According to r2SCAN, an O atom (bonded to 2 In, 1 Ga and 1 Zn; to 2 In and 1 Ga without the defect; 3.25 Å from the defect) at interstitial H (charge -1; as a hydroxyl; nearest metals In at 2.7 Å, In at 2.7 Å, In at 2.9 Å, In at 3.0 Å and Ga at 3.0 Å) in amorphous indium gallium zinc oxide with an atomic ratio of In:Ga:Zn = 3:1:1 (remark: such values missed their lab check; a learned potential made the glass; metals trap two of the electrons, and in HSE06 such forms are almost never as stable as charge +1) has a quadrupole coupling C_Q of ¹⁷O of 3.63 MHz and a field-gradient asymmetry η of 0.73.

According to r2SCAN+rVV10, an inhibitor layer of butylsilane (bound by SiH3(nBu) → SiC4H10* + H2) on bare Ru(0001) slab (1.57 nm² surface unit cell, packing density 0.6 molecules/nm²) (remark: some protons have moved) has a work function of 4.63 eV.